{"compound": "the gas-phase reaction VMeCl3 → VCl3 + Me", "method": "CCSD(T)//PBE0-D3(BJ)", "remark": "the program warned about an electronic state", "ΔH_diss(298 K) of the bond [kJ mol⁻¹]": 198.4}
{"compound": "low-density amorphous structure of InGaZnO4 at 5.24 grams per cubic centimetre", "system": "O atom (neighbours Zn at 1.82 Å (which has 3 O), Ga at 1.88 Å (4 O), Zn at 1.90 Å (4 O); 2.99 Å from the defect) at an O vacancy (charge 0; the missing O was bonded to 2 Ga and 1 Zn; nearest metals Ga at 1.6 Å, Ga at 1.7 Å, Zn at 2.6 Å, Ga at 3.3 Å and Zn at 3.5 Å)", "method": "HSE06 ΔSCF on r²SCAN geometries", "remark": "not checked against measurements; a learned potential made the glass", "EB(O 1s) − ⟨EB(O 1s, defect-free film)⟩ [eV]": 0.51}
{"compound": "bare, unpassivated (10-10) GaN", "system": "surface N atom (bonded to 3 Ga, and to C of the adsorbate; level with the adsorbate-free surface's top heavy atom) beside intact adsorbed acetic acid, surface concentration Γ = 1.01 nm⁻²", "method": "r²SCAN on r²SCAN+rVV10 geometries", "remark": "at best metastable, as a reacted form is lower", "ground-state QTAIM charge of N [e]": -1.43, "final-state Bader charge of N, including the core-hole charge [e]": -1.25}
{"compound": "rhodium–bismuth neutral-atom pair in isolation", "system": "head-on impact, CM-frame energies, lowest electronic state obtained", "method": "scalar-relativistic PBE0", "remark": "not checked against measurements", "classical turning point at 300 eV [Å]": 1.013, "classical turning point at 1000 eV [Å]": 0.758, "classical turning point at 3000 eV [Å]": 0.557}
{"compound": "dissociation of adsorbed cyclo[C(CCH)CHCHCHCHCH] into cyclo[C(CCH)CCHCHCHCH]* and H* on Mo(110)", "method": "rev-vdW-DF2", "remark": "this method missed its lab check", "Ea from the adsorbed reactant [eV]": 1.01, "apparent activation energy relative to the gas-phase reactant [eV]": -4.58}
{"compound": "splitting of a free GeHI2 molecule into neutral GeHI and I fragments", "method": "CCSD(T)//ωB97X-D3(BJ)", "remark": "not checked against measurements", "bond dissociation energy at 0 K [eV]": 1.35}
{"compound": "InP", "space_group": "F-43m", "system": "under hydrostatic tension", "method": "PBEsol", "mean stress σm in hydrostatic tension at 0.8% mean normal strain [GPa]": 1.51, "mean stress σm in hydrostatic tension at 2% mean normal strain [GPa]": 3.44, "mean stress σm in hydrostatic tension at 4% mean normal strain [GPa]": 5.93, "mean stress σm in hydrostatic tension at 6% mean normal strain [GPa]": 7.69, "mean stress σm in hydrostatic tension at 8% mean normal strain [GPa]": 8.86, "mean stress σm in hydrostatic tension at 10% mean normal strain [GPa]": 9.58}
{"compound": "tungsten–mercury neutral-atom pair in isolation", "system": "head-on impact, CM-frame energies, lowest electronic state obtained", "method": "scalar-relativistic CCSD(T)", "remark": "not checked against measurements", "classical turning point at 300 eV [Å]": 1.019}